Computed values

Calculations on the gas-phase reaction InH2(NiPr2) → InH2 + NiPr2 with a collision-limit estimate on ωB97M-V//PBE0-D3(BJ) (remark: not checked against measurements) yield a log10 of an upper bound on the high-pressure rate constant in s⁻¹ (200 °C) of -10.0, a log10 of an upper bound on the high-pressure rate constant in s⁻¹ (300 °C) of -5.0 and a log10 of an upper bound on the high-pressure rate constant in s⁻¹ (400 °C) of -1.5.

Calculations on the reaction O-HfCl2(OH)* + H2O → O-HfCl(OH)2* + HCl (co-reactant's ligand exchange; following O-H* + HfCl4 → O-HfCl3* + HCl and then O-HfCl3* + H2O → O-HfCl2(OH)* + HCl; the grafted Hf is bonded to one O and one OH of the surface) on α-cristobalite SiO2(101) surface with a single-silanol density of 4.9 nm⁻² (1.63 nm² cell) with transition-state theory on RPBE//r2SCAN+rVV10 (remark: r2SCAN+rVV10 missed its lab check on barriers; the products lie above the transition state) yield a log10 of the rate constant of crossing the barrier in s⁻¹ (from the adsorbed state, 300 °C) of 7.2 and a log10 of the rate constant of crossing the barrier in s⁻¹ (from the adsorbed state, 400 °C) of 8.3.

Calculations on the reaction Mo(HN(CH3)2)(N(CH3)2)2(NH)* → Mo(N(CH3)2)2(NH)* + HN(CH3)2* on Mo/N-terminated β-Mo2N(001) with harmonic transition-state theory on optB88-vdW//rev-vdW-DF2 (remark: the same calculation in rev-vdW-DF2 missed its lab check on barriers; the barrier may be too low, as DFT didn't follow the whole path) yield a log10 of the forward rate constant in s⁻¹ (200 °C) of 5.8, a log10 of the forward rate constant in s⁻¹ (300 °C) of 7.4, a log10 of the forward rate constant in s⁻¹ (400 °C) of 8.4 and a log10 of the backward rate constant in s⁻¹ (300 °C, per site at unit coverages) of 3.9.

With r2SCAN with semicore states, we obtain for a Zn atom (bonded to 4 O at 1.86 to 2.17 Å) in amorphous indium zinc oxide with an atomic In:Zn ratio of 2:1 (defect-free, quenched sample 2) (remark: such values missed their lab check; a learned potential made the glass) a quadrupole coupling C_Q of ⁶⁷Zn of 46.1 MHz.

Calculations on the gas-phase ion-pair formation e⁻ + Ru(CO)(CNMe) → Ru(CO)⁺ + CNMe⁻ (as loosely held pieces) + e⁻ (CNMe: methyl isocyanide) with PBE0-D3(BJ)//ωB97X-D3(BJ) (remark: not checked against measurements; a ground state's spin is unsure) yield a thermochemical threshold energy at 0 K of 9.75 eV.

Calculations on the gas-phase dissociative electron attachment e⁻ + IrOF2 → IrOF + F⁻ with r2SCAN-D4//ωB97X-D3(BJ) (remark: not checked against measurements) yield a thermochemical threshold energy at 0 K of 0.29 eV.

With HSE06 on r2SCAN geometries, we obtain for an O atom (neighbours Zn at 1.96 Å (which has 4 O), Zn at 1.97 Å (4 O), Zn at 2.03 Å (3 O), Zn at 2.07 Å (4 O); 5.45 Å from the defect) at an O vacancy holding one H (charge 0; as H on metal; the missing O was bonded to 1 Ga and 2 Zn; nearest metals Ga at 1.6 Å, Zn at 2.1 Å, Zn at 2.9 Å, Zn at 3.1 Å and Zn at 3.5 Å) in amorphous gallium zinc oxide with an atomic Ga:Zn ratio of 1:5 (remark: a learned potential made the glass; this form is never the stable one in HSE06) a net s spin on the atom (in its PAW sphere) of 0.006 electrons and a net p spin on the atom (in its PAW sphere) of 0.041 electrons.

Calculations on the hydrolytic cleavage in water of the germanium–hydrogen bond of germanium modeled as a GeH2(GeH3)–H cluster (3 further explicit waters, in pure water, direct path with no adduct) with B3LYP-D4/C-PCM (remark: this method missed its lab check; ωB97M-V's barriers for Ge and SiGe are far above those from measured etch rates) yield a Gibbs energy rise at 25 °C (between the two points that set ωB97M-V's barrier) of 190.2 kJ/mol.

Calculations on interstitial O in β-Si3N4 [P63/m] (charge -2, no free-carrier scattering, 1e20 defects/cm³, 300 K, relaxation-time approximation) with PBEsol (partly with r2SCAN force constants) + T-matrix and Boltzmann transport (remark: the same calculation in r2SCAN missed its lab check on dopants that give free carriers; the defect's scattering is probably a little low; this method makes the pure crystal's conductivity far too high) yield a phonon frequency (below which 50% of the heat is carried) of 3.4 THz and a phonon mean free path (below which 50% of the heat is carried) of 330 nm.

With PBEsol ΔSCF on r2SCAN geometries, we obtain for the (W_{Hf}–O_{i}) defect complex in HZO [Pc] (polar orthorhombic phase, Hf and Zr in alternate (001) planes, charge +2, on the O site with 2 Zr at 2.04 to 2.16 Å and 1 Hf at 2.13 Å, atom: O with 1 O at 1.44 Å, 2 Zr at 2.11 to 2.15 Å and 1 Hf at 2.70 Å, part of the defect) (remark: such values missed their lab check) a core-level O 1s binding-energy shift (relative to the mean over O's sites in the perfect crystal) of 2.51 eV.

With ωB97M-V//ωB97X-D3(BJ), we obtain for the gas-phase ion-pair formation e⁻ + ZnMe(NC4H8) → ZnMe⁻ + NC4H8⁺ (rearranged) + e⁻ (ligand: pyrrolidino) (remark: not checked against measurements) a thermochemical threshold energy at 0 K of 7.30 eV.

With RPBE//r2SCAN+rVV10, we obtain for hexamethyldisilazane adsorbed on clean molybdenum (110) surface (1.12 nm² cell) (remark: not checked against measurements) a molecular adsorption energy (negative if bound) of 0.94 eV.

With LAK on r2SCAN geometries, we obtain for a Zn atom (neighbours O at 1.94, 1.95, 1.97 and 2.03 Å; H at 1.85 Å; nearest metal Zn at 2.70 Å; 1.85 Å from the defect) at interstitial H (charge 0; as H on metal; nearest metals Zn at 1.7 Å, Zn at 1.9 Å, In at 2.1 Å, In at 2.7 Å and Zn at 3.1 Å) in amorphous In-Zn oxide (In:Zn = 1:3) (remark: a learned potential made the glass; the structure isn't a minimum in HSE06; the isotropic part lacks core polarization; this form is never the stable one in HSE06) an isotropic ⁶⁷Zn hyperfine coupling of -36.0 MHz, a principal ⁶⁷Zn hyperfine value (smallest in size) of -24.2 MHz, a principal ⁶⁷Zn hyperfine value (middle in size) of -38.7 MHz and a principal ⁶⁷Zn hyperfine value (largest in size) of -45.0 MHz.

Calculations on initially bare diamond(100), with symmetric dimers (2×1), after adsorbing 15.8 O per nm² (1.01 nm² cell) with rev-vdW-DF2//r2SCAN+rVV10 (remark: a rebuilt layer, which a real surface needn't reach; r2SCAN+rVV10 missed its lab check on level shifts; r2SCAN+rVV10's magnetism here may be an artefact) yield a shift of the vacuum level from the unmodified surface (against the potential deep in the slab) of 2.78 eV.

With HSE06, we obtain for the (Cl_{O}–V_{Zr}) defect complex in monoclinic zirconia [P2_1/c] (in its lowest form at each charge) (remark: not checked against measurements) a change in formation energy at a hydrostatic volume change of -1.5% (charge -1, Fermi level at the valence band top) of 25 meV, a change in formation energy at a hydrostatic volume change of +1.5% (charge -1, Fermi level at the valence band top) of -45 meV, a change in formation energy at -2% biaxial strain in the (001) plane (charge -1, Fermi level at the valence band top) of 264 meV, a change in formation energy at +2% biaxial strain in the (001) plane (charge -1, Fermi level at the valence band top) of -261 meV, a change in formation energy at -1% strain under uniaxial stress along [100] (charge -1, Fermi level at the valence band top) of 7 meV and a change in formation energy at +1% strain under uniaxial stress along [100] (charge -1, Fermi level at the valence band top) of -22 meV.

With r2SCAN, we obtain for an O atom (neighbours Zn at 2.01 Å (which has 4 O), Zn at 2.05 Å (4 O), In at 2.18 Å (6 O), In at 2.19 Å (6 O)) in amorphous indium zinc oxide with an atomic In:Zn ratio of 1:1 (defect-free, quenched sample 1) (remark: not checked against measurements; a learned potential made the glass) an initial-state O 1s binding-energy shift (relative to its element's mean in the defect-free film) of -0.23 eV.

Calculations on a Ga atom (bonded to 4 O; 2.93 Å from the defect) at an O vacancy (charge +2; the missing O was bonded to 2 Ga and 1 Zn; nearest metals Zn at 1.9 Å, Ga at 2.2 Å, Zn at 2.5 Å, Zn at 2.6 Å and Ga at 2.9 Å) in amorphous indium gallium zinc oxide with an atomic ratio of In:Ga:Zn = 1:1:2 with r2SCAN (remark: such values missed their lab check; a learned potential made the glass; includes a lasting rearrangement of the glass) yield a quadrupole coupling C_Q of ⁷¹Ga of -11.2 MHz and a field-gradient asymmetry η of 0.47.

Calculations on a parallel bilayer of H-MoTe2 in AbA BcB stacking (at -1% biaxial strain, sites lettered from the bottom, anions in capitals) with r2SCAN+rVV10 (remark: not checked against measurements) yield an electron transfer from the lower layer to the upper of 1.36 ×10¹² cm⁻².

With PBEsol, we obtain for (Ta, N) co-substituted perovskite CaTiO3 (1 Ta on Ti sites and 1 N on O sites per 8 formula units) (lowest arrangement found, stress-free, space group P1, pseudocubic axes a ≤ b ≤ c, single domain at 0 K and fixed strain) (remark: the same calculation in r2SCAN+rVV10 missed its lab check; functionals disagree on how polar it is; seems to include a switch that may be irreversible; the cell is polar, so this may be a frozen ferroelectric's response; r2SCAN+rVV10 overestimates undoped CaTiO3's permittivity) a permittivity between fields of ±1 MV/cm (along b) of 169, a polarization induced by 1 MV/cm (along b, in the stiffer sense) of 12.31 μC/cm², an energy density stored at 1 MV/cm (along b, in the stiffer sense) of 5.01 J/cm³, a polarization induced by 1 MV/cm (along b, in the softer sense) of 17.47 μC/cm² and an energy density stored at 1 MV/cm (along b, in the softer sense) of 4.05 J/cm³.

With ωB97M(2)//PBE0-D3(BJ), we obtain for the gas-phase reaction MoO2Cl2 + H2O → MoO2Cl(OH) + HCl (remark: not checked against measurements) a reaction enthalpy at 298 K of 27.6 kJ/mol.

With ωB97M-V//ωB97X-D3(BJ), we obtain for gaseous MnCp2 (name: bis(cyclopentadienyl)manganese) (remark: not checked against measurements; a ground state's spin is unsure) a vertical electron affinity of 0.13 eV.

Calculations on a Si dangling bond (Si_3≡Si•) with added H near the Si2N2O/Si(001) interface (1.0 Å into the Si from interface 2) with r2SCAN (remark: one site in one model; shallow levels aren't counted; a lower structure may be missing) yield a stable charge across the gap of Si of 0.00 e.

Calculations on the gas-phase protolysis MoO2Cl2 + H2O2 → MoO2(OOH)Cl + HCl with transition-state theory with Eckart tunneling on r2SCAN-D4//ωB97X-D3(BJ) (remark: the same calculation in ωB97M-V missed its lab check on rates) yield a log10 of the rate constant in cm³ molecule⁻¹ s⁻¹ (100 °C, high-pressure limit) of -18.3, a log10 of the rate constant in cm³ molecule⁻¹ s⁻¹ (200 °C, high-pressure limit) of -17.5, a log10 of the rate constant in cm³ molecule⁻¹ s⁻¹ (300 °C, high-pressure limit) of -17.0 and a log10 of the rate constant in cm³ molecule⁻¹ s⁻¹ (400 °C, high-pressure limit) of -16.5.

With harmonic transition-state theory on optB88-vdW//rev-vdW-DF2, we obtain for the surface reaction CH3CHCH_ads → CH2CHCH_ads + H_ads on CoAl(110), Al/Co termination (remark: the same calculation in rev-vdW-DF2 missed its lab check on barriers) a log10 of the forward rate constant in s⁻¹ (200 °C) of 3.0, a log10 of the forward rate constant in s⁻¹ (300 °C) of 4.6, a log10 of the forward rate constant in s⁻¹ (400 °C) of 5.8 and a log10 of the backward rate constant in s⁻¹ (300 °C, per site at unit coverages) of 3.8.